First-principles data

## monoclinic ZrO2 [P21/c], Cl on O's site next to La on Zr's site, charge -1, spin 1/2, on the O site with 3 Zr at a mean 2.09 Å, about C1 symmetry, nucleus: Cl with 2 Zr at 2.46 to 2.49 Å, 2 O at 2.60 to 2.67 Å and 1 La at 2.78 Å, part of the defect, 2.49 Å from the atom with the most spin
DD-PBE0 on HSE06 geometries results
remark: the isotropic part lacks core polarization
isotropic ³⁵Cl hyperfine coupling a: -2.33 MHz
axial ³⁵Cl hyperfine coupling b (A∥ = a + 2b): -0.37 MHz